Computed values

formula & space group & method & formation energy per atom [eV atom⁻¹] \\
\hline
orthorhombic Li4SrYb2P4 & Immm, orthorhombic & DFT-r2SCAN & -1.10 \\
trigonal Cs3Li2CeCl9 & P-3m1, trigonal & r2SCAN+rVV10 & -2.33 \\